DFT results

the reaction Ir(CH2CHCH2)(CO)3* → Ir(CH2CHCH2)(CO)2* + CO* on Si-terminated IrSi(011) (axes b < a < c)
functional: rev-vdW-DF2
Ir-C separation at the saddle point for the dissociating bond: 2.53 Å
imaginary frequency of the transition state (magnitude, rigid slab): 55 cm-1
net Bader charge on the adsorbate in the activated complex: -1.10 e
zero-point vibrational energy correction to the forward reaction barrier: -0.03 eV

the reaction Ir(CH2CHCH2)(CH2CCH2)* → Ir(CH2CHCH2)* + CH2CCH2* on Ir(211)
functional: rev-vdW-DF2
Ir-C separation at the saddle point for the dissociating bond: 3.09 Å
imaginary frequency of the transition state (magnitude, rigid slab): 218 cm-1
net Bader charge on the adsorbate in the activated complex: -0.29 e
zero-point vibrational energy correction to the forward reaction barrier: -0.03 eV

reaction IrCp(CO)* → Ir(CO)* + (Cp)* on Al/Ir-terminated IrAl(110)
functional: rev-vdW-DF2
Ir-C separation at the saddle point for the dissociating bond: 2.77 Å
imaginary frequency of the transition state (magnitude, rigid slab): 3 cm-1
net Bader charge on the adsorbate in the activated complex: -1.30 e
zero-point vibrational energy correction to the forward reaction barrier: -0.07 eV